First-principles data

## SiTeS (C2/m), temperature: 600, bands: hse06, doping: 19
Boltzmann transport at a constant relaxation time (r2SCAN's bands fitted to HSE06's, with spin-orbit coupling) results
Seebeck coefficient with 10¹⁹ holes per cm³ at 600 K from the bands alone: 500 μV/K
conductivity mass with 10¹⁹ holes per cm³ at 600 K: 2.34 mₑ
complexity factor with 10¹⁹ holes per cm³ at 600 K: 1.1
peak power factor with holes at 600 K for 10 fs: 15.9 μW/(cm K²)
peak power factor with holes at 600 K for 10 fs along the best axis: 30.4 μW/(cm K²)
ratio of the best axis's peak power factor with holes at 600 K to the worst axis's at that doping: 13.2